## a-InGaZnO4 (low density, 5.24 g/cc), O atom (bonded to 2 Ga and 2 Zn; 2.96 Å from the defect) at interstitial H (charge -1; as H on metal; nearest metals In at 1.7 Å, Ga at 2.7 Å, Zn at 3.0 Å, Zn at 3.3 Å and Ga at 3.5 Å)
HSE06 on r²SCAN geometries results
remark: such values missed their lab check; a learned potential made the glass; usually not the lowest form at this charge
quadrupole coupling C_Q of ¹⁷O: -2.91 MHz